Calculated properties

MgZn<sub>2</sub>O<sub>3</sub> (#5), (100) surface, 4.8 Å thick film; PBEsol; γ<sub>surf</sub>: 1.3 J m⁻²
SnBiSbTe<sub>4</sub> (#160), freestanding sheet, thickness of 2 layers; LAK (remark: doubtful); electron affinity χ: 4.1 eV
mercuric telluride (#154), (10-10) surface, 10.9 Å thick film; PBE; γ<sub>surf</sub>: 0.1 J m⁻²
ordered WS<sub>1.5</sub>Se<sub>0.5</sub> (#8), freestanding sheet, thickness of 2 layers; PBE+D3(BJ); cleavage energy E<sub>cl</sub>: 0.6 J m⁻²
HfTiO4 (P21/m), (010) surface, 7.7 Å film; MACE-MPA-0 (machine-learned potential) (remark: doubtful); γ<sub>surf</sub>: 0.5 J m⁻²
L10 PdPt (P4/mmm); SCAN; density of electronic states g(E) within roughly 0.4 eV on either side of the Fermi level: 1.427 states/eV per atom; direction-averaged Drude plasma frequency: 7.941 eV; in-plane Drude plasma frequency: 8.127 eV; ω<sub>p</sub> ∥ c: 7.557 eV; direction-averaged ρλ: 4.216 10⁻¹⁶ Ω m²; ρ<sub>0λ</sub> within the basal plane: 4.107 10⁻¹⁶ Ω m²
Li2TaNbO6 (R3), neutral Nb vacancy, 40-atom cell; r2SCAN; computed largest gap near E<sub>F</sub>: 1.811 eV; computed HOMO-LUMO gap: 0.000 eV
ZnAl<sub>3</sub>C<sub>3</sub> (#160), N<sub>i</sub><sup>×</sup>, 28-atom supercell; r2SCAN; density of electronic states g(E) within roughly 0.4 eV on either side of the Fermi level: 0.200 states/eV per atom